Simulation summary

Compound & System & Functional & Remark & Result \\
\hline
strontium-doped R3m InGaZnO$_4$ with a dopant concentration of 3.1×10²¹ cm⁻³ (25% of the zinc sites) & non-SOC calculation, crystal with distinct Ga and Zn layers, ordered array of charge-neutral dopants, undoped lattice constants from r2SCAN & LAK on r2SCAN geometries & not checked against measurements & electron–dopant coupling strength (RMS matrix element × cell volume, Δk = 1.12 Å⁻¹, 2.69 eV from the CB edge) 41 eV Å³ \\
heavily gallium-doped ZnO (P63mc, 2.78% of the zinc replaced, 1.2×10²¹ dopant atoms/cm³) & periodically repeated neutral dopants, lattice constants fixed at the undoped r2SCAN values, no SOC & LAK on r2SCAN geometries & not checked against measurements & electron–dopant coupling strength (RMS matrix element × cell volume, Δk = 0.60 Å⁻¹, 1.05 eV from the CB edge) 44 eV Å³ \\
1.85 at.% As-substituted Ge (Fd-3m, impurity density 8.1×10²⁰ cm⁻³) & neutral dopants in a periodic supercell, undoped r2SCAN lattice parameters, without SOC, CBM taken at L & r2SCAN & not checked against measurements & electron–dopant coupling strength (RMS matrix element × cell volume, Δk = 0.64 Å⁻¹, 0.25 eV from the CB edge) 64 eV Å³ \\
0.781 at.% Sn-substituted Ge (Fd-3m, impurity density 3.4×10²⁰ cm⁻³) & neutral dopants in a periodic supercell, undoped r2SCAN lattice parameters, without SOC, CBM taken at L & LAK on r2SCAN geometries & not checked against measurements & electron–dopant coupling strength (RMS matrix element × cell volume, Δk = 0.96 Å⁻¹, 0.02 eV from the CB edge) 51 eV Å³ \\
Si-doped InAs (F-43m, 2.8×10²⁰ cm⁻³, 1.56% of In sites substituted) & periodically arranged neutral impurities, cell dimensions from r2SCAN+rVV10 for the undoped crystal, no spin-orbit interaction & r2SCAN & not checked against measurements & electron–dopant coupling strength (RMS matrix element × cell volume, Δk = 0.45 Å⁻¹, 1.25 eV from the CB edge) 190 eV Å³ \\
Bi-doped GaAs (F-43m, 6.9×10²⁰ cm⁻³, 3.12% of As sites substituted) & periodically repeated neutral dopants, lattice constants fixed at the undoped r2SCAN values, no SOC & LAK on r2SCAN geometries & not checked against measurements & electron–dopant coupling strength (RMS matrix element × cell volume, Δk = 0.96 Å⁻¹, 0.42 eV from the CB edge) 41 eV Å³ \\
3C-SiC (F-43m) with Te on 3.7% of the Si sites (1.8×10²¹ cm⁻³) & periodic array of neutral dopants, at the undoped r2SCAN lattice, site symmetry -43m, no spin-orbit coupling & r2SCAN & not checked against measurements; another form is close in energy, and other methods may prefer it & electron–dopant coupling strength (RMS matrix element × cell volume, Δk = 0.96 Å⁻¹, 0.89 eV from the CB edge) 3 eV Å³ \\
SnO$_2$:Mo (P42/mnm, 4.17% of the Sn sublattice, [Mo] = 1.1×10²¹ cm⁻³) & periodically repeated neutral dopants, lattice constants fixed at the undoped r2SCAN values, no SOC & r2SCAN & not checked against measurements; dopant states pin the Fermi level, so the carrier count is an estimate & electron–dopant coupling strength (RMS matrix element × cell volume, Δk = 0.65 Å⁻¹, 1.50 eV from the CB edge) 52 eV Å³ \\
heavily iodine-doped ZnO (P63mc, 2.78% of the oxygen replaced, 1.2×10²¹ dopant atoms/cm³) & periodically repeated neutral dopants, lattice constants fixed at the undoped r2SCAN values, no SOC & HSE06 on r2SCAN geometries & not checked against measurements & electron–dopant coupling strength (RMS matrix element × cell volume, Δk = 0.60 Å⁻¹, 1.05 eV from the CB edge) 98 eV Å³ \\
heavily molybdenum-doped ZnO (P63mc, 6.25% of the zinc replaced, 2.6×10²¹ dopant atoms/cm³) & periodically repeated neutral dopants, lattice constants fixed at the undoped r2SCAN values, no SOC & HSE06 on r2SCAN geometries & not checked against measurements; its carriers are neither clearly free nor bound & electron–dopant coupling strength (RMS matrix element × cell volume, Δk = 0.60 Å⁻¹, 1.05 eV from the CB edge) 24 eV Å³ \\
heavily P-doped 4H-SiC (P6_3mc) with 2.78% substitution on the Si sublattice (1.3×10²¹ cm⁻³) & periodic supercell, dopant charge state q = 0, k site next to 4 C, undoped r2SCAN cell parameters, site point group 3m, SOC not included & TASK on r2SCAN geometries & not checked against measurements; another form is close in energy, and other methods may prefer it & electron–dopant coupling strength (RMS matrix element × cell volume, Δk = 0.79 Å⁻¹, 0.40 eV from the CB edge) 26 eV Å³ \\
ZnO in the P63mc structure containing 8.8×10²⁰ silicon impurities per cubic centimeter on 2.08% of the zinc lattice positions & periodically repeated neutral dopants, lattice constants fixed at the undoped r2SCAN values, no SOC & TASK on r2SCAN geometries & not checked against measurements & electron–dopant coupling strength (RMS matrix element × cell volume, Δk = 0.60 Å⁻¹, 1.05 eV from the CB edge) 31 eV Å³ \\
R3m phase of InGaZnO$_4$ with hafnium impurities occupying 6.25% of the zinc lattice sites (7.7×10²⁰ per cm³) & non-SOC calculation, crystal with distinct Ga and Zn layers, ordered array of charge-neutral dopants, undoped lattice constants from r2SCAN & r2SCAN & not checked against measurements & electron–dopant coupling strength (RMS matrix element × cell volume, Δk = 0.60 Å⁻¹, 1.09 eV from the CB edge) 16 eV Å³ \\
InAs (F-43m) with Te on 1.56% of the As sites (2.8×10²⁰ cm⁻³) & periodic array of neutral dopants, at the undoped r2SCAN+rVV10 lattice, no spin-orbit coupling & TASK on r2SCAN geometries & not checked against measurements & electron–dopant coupling strength (RMS matrix element × cell volume, Δk = 0.45 Å⁻¹, 1.25 eV from the CB edge) 40 eV Å³ \\
β-Ga$_2$O$_3$:Br (C2/m) with [Br] = 3.2×10²¹ cm⁻³ (5.56% of the O sites) & periodic array of neutral dopants, site beside 3 Ga (1 of them tetrahedral), at the undoped r2SCAN lattice, no spin-orbit coupling & HSE06 on r2SCAN geometries & not checked against measurements; forms that distort the whole host were lower & electron–dopant coupling strength (RMS matrix element × cell volume, Δk = 0.87 Å⁻¹, 1.74 eV from the CB edge) 60 eV Å³ \\
β-Ga2O3 (C2/m) with Tl on 4.17% of the Ga sites (1.6×10²¹ cm⁻³) & periodic array of neutral dopants, site beside 6 O, at the undoped r2SCAN lattice, site symmetry m, no spin-orbit coupling & HSE06 on r2SCAN geometries & not checked against measurements & electron–dopant coupling strength (RMS matrix element × cell volume, Δk = 0.67 Å⁻¹, 1.21 eV from the CB edge) 130 eV Å³ \\
Sb-doped SiGe (F-43m, 8.7×10²⁰ cm⁻³, 3.7% of Ge sites substituted) & ordered alloy, neutral dopants in a periodic supercell, undoped r2SCAN lattice parameters, without SOC & HSE06 on r2SCAN geometries & not checked against measurements & electron–dopant coupling strength (RMS matrix element × cell volume, Δk = 1.07 Å⁻¹, 0.12 eV from the CB edge) 24 eV Å³ \\
heavily Sn-doped 4H-SiC (P6_3mc) with 2.08% substitution on the C sublattice (1.0×10²¹ cm⁻³) & periodically repeated neutral dopants, h site coordinated by 4 Si, r2SCAN lattice constants of the pristine host, site symmetry 3m, no SOC & r2SCAN & not checked against measurements; another form is close in energy, and other methods may prefer it & electron–dopant coupling strength (RMS matrix element × cell volume, Δk = 1.18 Å⁻¹, 0.00 eV from the CB edge) 56 eV Å³ \\
InGaZnO4 (R3m) with Ti on 6.25% of the In sites (7.7×10²⁰ cm⁻³) & crystal with Ga and Zn in separate layers, periodic array of neutral dopants, at the undoped r2SCAN lattice, no spin-orbit coupling & TASK on r2SCAN geometries & not checked against measurements; dopant states pin the Fermi level, so the carrier count is an estimate & electron–dopant coupling strength (RMS matrix element × cell volume, Δk = 0.60 Å⁻¹, 1.09 eV from the CB edge) 78 eV Å³ \\
R3m phase of InGaZnO$_4$ with tin impurities occupying 4% of the indium lattice sites (4.9×10²⁰ per cm³) & non-SOC calculation, crystal with distinct Ga and Zn layers, ordered array of charge-neutral dopants, undoped lattice constants from r2SCAN & r2SCAN & not checked against measurements & electron–dopant coupling strength (RMS matrix element × cell volume, Δk = 0.50 Å⁻¹, 0.80 eV from the CB edge) 76 eV Å³ \\
heavily fluorine-doped ZnO (P63mc, 6.25% of the oxygen replaced, 2.6×10²¹ dopant atoms/cm³) & periodically repeated neutral dopants, lattice constants fixed at the undoped r2SCAN values, no SOC & LAK on r2SCAN geometries & not checked against measurements & electron–dopant coupling strength (RMS matrix element × cell volume, Δk = 0.60 Å⁻¹, 1.05 eV from the CB edge) 39 eV Å³ \\
zirconium-doped R3m InGaZnO$_4$ with a dopant concentration of 1.4×10²¹ cm⁻³ (11.1% of the indium sites) & non-SOC calculation, crystal with distinct Ga and Zn layers, ordered array of charge-neutral dopants, undoped lattice constants from r2SCAN & LAK on r2SCAN geometries & not checked against measurements & electron–dopant coupling strength (RMS matrix element × cell volume, Δk = 0.73 Å⁻¹, 1.51 eV from the CB edge) 36 eV Å³ \\
β-Ga2O3 (C2/m) with Sc on 8.33% of the Ga sites (3.2×10²¹ cm⁻³) & periodic array of neutral dopants, site beside 6 O, at the undoped r2SCAN lattice, no spin-orbit coupling & TASK on r2SCAN geometries & not checked against measurements & electron–dopant coupling strength (RMS matrix element × cell volume, Δk = 0.87 Å⁻¹, 1.74 eV from the CB edge) 29 eV Å³ \\
0.463 at.% Bi-substituted Ge (Fd-3m, impurity density 2.0×10²⁰ cm⁻³) & neutral dopants in a periodic supercell, undoped r2SCAN lattice parameters, without SOC, CBM taken at L & LAK on r2SCAN geometries & not checked against measurements & electron–dopant coupling strength (RMS matrix element × cell volume, Δk = 1.11 Å⁻¹, 0.03 eV from the CB edge) 110 eV Å³ \\